DFT results

With optB88-vdW//rev-vdW-DF2, we obtain for SiHCl$_3$* → SiCl$_3$* + H* on F-precovered, Si-terminated NbSi$_2$(10$\bar{1}$2) (16.3 F/nm²) (supercell area of 1.53 nm²) (remark: the same calculation in rev-vdW-DF2 missed its lab check on clean surfaces' barriers; the layer has a lower arrangement that the search missed; the barrier may be too high, as the path starts above the reactants' lowest state; the surface itself rearranges; the layer rearranges into a higher form than its reference, and a lower one may exist; may include a further rebuilding of the surface; the clean surface's value is doubtful) a ΔE$_{TS}$ relative to the clean surface (gas-phase reference for both) of 3.43 eV.
Calculations on the reaction Rh(MeCp)(chd)* → Rh(cyclo[CH2CHCHCHCHCH])(MeCp)* + H* on Rh(211) precovered with 7.3 CO per nm² (1.78 nm² cell, chd: 1,3-cyclohexadiene) with r2SCAN+rVV10//rev-vdW-DF2 (remark: the same calculation in rev-vdW-DF2 missed its lab check on clean surfaces' barriers; the barrier may be too low, as DFT didn't follow the whole path; the slab's lower magnetic state isn't used; the clean surface's value is doubtful) yield a ΔE$_{TS}$ relative to the clean surface (gas-phase reference for both) of 1.44 eV.